First-principles data

Q: What does r2SCAN-D4//ωB97X-D3(BJ) give for the protonolysis reaction Mo(NH2)Cl4(g) + NH3(g) → Mo(NH2)2Cl3(g) + HCl(g) (remark: the same calculation in ωB97M-V missed its lab check on activation energies; the saddle lies below the separated products)?
A: The ΔH‡ (298 K, doublet path, vs. separated reactants) is 21.3 kJ/mol.

Q: What does CCSD(T)//ωB97X-D3(BJ) give for the protonolysis reaction Sn(CH3)4(g) + HCl(g) → Sn(CH3)3Cl(g) + CH4(g) (remark: the same calculation in ωB97M-V missed its lab check on activation energies; its basis overbinds saddles with such heavy atoms, so the barrier is probably too low)?
A: The enthalpy barrier at 298 K with respect to the free reactants on the singlet potential energy surface is 92.3 kJ/mol.

Q: What does PBE0-D3(BJ)//ωB97X-D3(BJ) give for the abstraction IrH(PF3)4(g) + NH2(g) → Ir(PF3)4(g) + NH3(g) (remark: the same calculation in ωB97M-V missed its lab check on activation energies; strong spin-orbit coupling is left out)?
A: The ΔH‡ (298 K, doublet path, vs. separated reactants) is -14.0 kJ/mol.

Task: estimate the r2SCAN-D4//ωB97X-D3(BJ) result for the vapor-phase conversion of SiHCl(CH3)2 and SiH4 into SiH2ClCH3 and SiH3CH3 by exchange of ligands (remark: not checked against measurements).
Answer: enthalpy barrier at 298 K with respect to the free reactants on the singlet potential energy surface 261.2 kJ/mol

Task: estimate the ωB97M-V//ωB97X-D3(BJ) result for the gas-phase protolysis Ni(CH2CHCH2)Cp + (CH3)3CNH2 → Ni((CH3)3CNH)Cp + CH3CHCH2 (remark: this method missed its lab check on activation energies).
Answer: ΔH‡ (298 K, triplet path, vs. separated reactants) 88.6 kJ/mol

Task: estimate the r2SCAN-D4//ωB97X-D3(BJ) result for the protonolysis reaction MoCl4(g) + CH3SH(g) → Mo(CH3S)Cl3(g) + HCl(g) (remark: the same calculation in ωB97M-V missed its lab check on activation energies; the saddle lies below the separated products).
Answer: ΔH‡ (298 K, triplet path, vs. separated reactants) 6.3 kJ/mol